nickel germanide (Ni3Ge) (space group P63/mmc) was studied in LDA, where its mean density of states in a window of roughly ±0.2 eV centred on E_F equals 0.671 states/eV per atom.
Mn2P (dimanganese phosphide) (space group I4/mcm) (applied [001]–[110] shear of +2.4%) was studied in MS-PBEl, where its mean density of states in a window of roughly ±0.2 eV centred on E_F equals 1.001 states/eV per atom, its E_strain equals 2.929 meV per atom and its τ_shear equals 3.598 GPa.
Within r²SCAN, scandium nickel telluride (Sc2Ni2Te) (space group P-6m2) (lattice fixed to that of Y2Ni2Te) is found to have a mean density of states in a window of roughly ±0.2 eV centred on E_F of 0.981 states/eV per atom, a near-E_F spin polarization of -14.32 % and a largest atomic spin magnetic moment of 0.475 μB.
Ta5ZrC3 (space group P3m1) was studied in HSE06, where its mean density of states in a window of roughly ±0.2 eV centred on E_F equals 0.353 states/eV per atom.
Within MS-B86bl, intermetallic Fe7Ga (space group Fm-3m) is found to have a mean density of states in a window of roughly ±0.2 eV centred on E_F of 0.737 states/eV per atom, a near-E_F spin polarization of -61.71 % and a largest atomic spin magnetic moment of 2.850 μB.
intermetallic AuCu5Al2 (space group I4/mmm) was studied in r2SCAN+SOC, where its mean density of states in a window of roughly ±0.2 eV centred on E_F equals 0.298 states/eV per atom.
Within r²SCAN, NbZrSi2Sb2 (space group P4mm) is found to have a mean density of states in a window of roughly ±0.2 eV centred on E_F of 0.278 states/eV per atom.
AlGa2AsSb2 (space group P3m1) (uniaxial strain ∥ [0001]: +0.75%) was studied in LAK, where its mean density of states in a window of roughly ±0.2 eV centred on E_F equals 0.019 states/eV per atom.
Within r²SCAN, CrB-type vanadium monoboride (space group Cmcm) ((100)-plane biaxial strain: -1.2%) is found to have a mean density of states in a window of roughly ±0.2 eV centred on E_F of 0.280 states/eV per atom, an average band velocity magnitude at E_F of 4.179 10⁵ m/s, an E_strain of 5.504 meV per atom and an average in-plane stress (tensile positive) of -8.340 GPa.
intermetallic ScAu4 (space group I4/m) (uniaxial strain ∥ [110]: +2.4%) was studied in HSE06, where its mean density of states in a window of roughly ±0.2 eV centred on E_F equals 0.231 states/eV per atom, its E_strain equals 3.601 meV per atom and its uniaxial normal stress (compression negative) equals 2.641 GPa.
Within mBEEF, intermetallic Pd2InAl (space group P4/mmm) is found to have a mean density of states in a window of roughly ±0.2 eV centred on E_F of 0.310 states/eV per atom.
lithium platinum antimonide (Li2PtSb) (space group F-43m) was studied in WC, where its mean density of states in a window of roughly ±0.2 eV centred on E_F equals 0.306 states/eV per atom and its average band velocity magnitude at E_F equals 8.199 10⁵ m/s.
Within HSE06, iron lead germanide (Fe3PbGe2) (space group P-6m2) is found to have a mean density of states in a window of roughly ±0.2 eV centred on E_F of 0.309 states/eV per atom, a near-E_F spin polarization of 8.65 % and a largest atomic spin magnetic moment of 3.029 μB.
Within PBEsol, intermetallic PdNiAuIn (space group Pmmm) is found to have a mean density of states in a window of roughly ±0.2 eV centred on E_F of 0.274 states/eV per atom, a polycrystalline shear modulus in the Voigt-Reuss-Hill approximation of 64.11 GPa, a modulus of elasticity (Hill average) of 170.7 GPa, a ν_VRH of 0.331, a longitudinal acoustic velocity (polycrystalline average) of 4.423 km s⁻¹ and a transverse sound velocity v_t of the polycrystalline aggregate of 2.223 km s⁻¹.
Ga2NAs (space group P3m1) ((0001) plane strained biaxially by +1%, remaining dimensions unchanged) was studied in HISS, where its mean density of states in a window of roughly ±0.2 eV centred on E_F equals 0.066 states/eV per atom, its E_strain equals 2.649 meV per atom and its average in-plane stress (tensile positive) equals 2.542 GPa.
intermetallic LaCo3Pd2 (space group Cmmm) (uniaxial strain ∥ [010]: -3%) was studied in r2SCAN+rVV10, where its mean density of states in a window of roughly ±0.2 eV centred on E_F equals 0.797 states/eV per atom, its near-E_F spin polarization equals -65.39 %, its largest atomic spin magnetic moment equals 1.941 μB, its E_strain equals 5.251 meV per atom and its uniaxial normal stress (compression negative) equals -3.837 GPa.
Within r²SCAN, NbWMo4 (space group Cmm2) is found to have a mean density of states in a window of roughly ±0.2 eV centred on E_F of 0.472 states/eV per atom, a Drude plasma energy ħω_p averaged over directions of 7.274 eV and a direction-averaged resistivity scaling figure of merit (ρ_0λ) of 7.903 10⁻¹⁶ Ω m².
intermetallic MgRuCuSn (space group F-43m) was studied in HSE03, where its mean density of states in a window of roughly ±0.2 eV centred on E_F equals 0.425 states/eV per atom, its average band velocity magnitude at E_F equals 7.137 10⁵ m/s, its polycrystalline shear modulus in the Voigt-Reuss-Hill approximation equals 36.90 GPa, its modulus of elasticity (Hill average) equals 101.1 GPa, its second-order elastic constant C11 equals 142.9 GPa and its second-order elastic constant C12 equals 123.3 GPa.
intermetallic ZrMnZn4 (space group F-43m) was studied in HSE06, where its mean density of states in a window of roughly ±0.2 eV centred on E_F equals 0.474 states/eV per atom, its near-E_F spin polarization equals -41.03 % and its largest atomic spin magnetic moment equals 4.080 μB.
Within rMS-RPBEl, intermetallic LiAgCu (space group P3m1) (lattice fixed to that of PdAgCu) is found to have a mean density of states in a window of roughly ±0.2 eV centred on E_F of 0.285 states/eV per atom and an average band velocity magnitude at E_F of 10.38 10⁵ m/s.
Within r²SCAN, NbIr3 (space group Pm-3m) (+2.25% biaxial strain in the (001) plane) is found to have a mean density of states in a window of roughly ±0.2 eV centred on E_F of 0.376 states/eV per atom, an average band velocity magnitude at E_F of 6.211 10⁵ m/s, an E_strain of 26.82 meV per atom and an average in-plane stress (tensile positive) of 12.29 GPa.
Mg2Pt (space group I4/mcm) was studied in TPSS (remark: doubtful), where its mean density of states in a window of roughly ±0.2 eV centred on E_F equals 0.246 states/eV per atom.
intermetallic Ta2MoLi (space group P4/mmm) (lattice fixed to that of Ta2MoZn) was studied in HSEsol, where its mean density of states in a window of roughly ±0.2 eV centred on E_F equals 0.625 states/eV per atom and its average band velocity magnitude at E_F equals 4.787 10⁵ m/s.
A15 V3Ge was studied in LDA, where its mean density of states in a window of roughly ±0.2 eV centred on E_F equals 1.579 states/eV per atom.
intermetallic W2IrPt (space group I4/mmm) was studied in OFR2, where its mean density of states in a window of roughly ±0.2 eV centred on E_F equals 0.584 states/eV per atom, its average band velocity magnitude at E_F equals 5.190 10⁵ m/s and its relative total energy (Pmm2 phase taken as zero) equals 48.81 meV per atom.
Within PBEsol, intermetallic Ti2Ru (space group P-3m1) is found to have a mean density of states in a window of roughly ±0.2 eV centred on E_F of 1.032 states/eV per atom, a near-E_F spin polarization of -2.96 %, a largest atomic spin magnetic moment of 0.749 μB, a Drude plasma energy ħω_p averaged over directions of 3.889 eV, a free-carrier plasma energy in the ab plane of 4.030 eV and a Drude plasma frequency for light polarized along c of 3.590 eV.
Within HSE06, intermetallic V5Mo (space group P-3m1) is found to have a mean density of states in a window of roughly ±0.2 eV centred on E_F of 0.906 states/eV per atom.
intermetallic TiRhPdCu (space group Pmmm) was studied in r2SCAN+D3(BJ)-ATM, where its mean density of states in a window of roughly ±0.2 eV centred on E_F equals 0.228 states/eV per atom and its average band velocity magnitude at E_F equals 3.644 10⁵ m/s.
Within r2SCAN+D3(BJ), intermetallic PdZn (space group C2/m) is found to have a mean density of states in a window of roughly ±0.2 eV centred on E_F of 0.253 states/eV per atom and an average band velocity magnitude at E_F of 9.484 10⁵ m/s.
Within PBEsol, ScZrIn6 (space group P4/mmm) is found to have a mean density of states in a window of roughly ±0.2 eV centred on E_F of 0.390 states/eV per atom.
Within r2SCAN+rVV10, Zr2WS6 (space group C2/m) is found to have a mean density of states in a window of roughly ±0.2 eV centred on E_F of 0.542 states/eV per atom.
intermetallic Rh3Zn5 (space group Cmmm) was studied in r²SCAN, where its mean density of states in a window of roughly ±0.2 eV centred on E_F equals 0.281 states/eV per atom.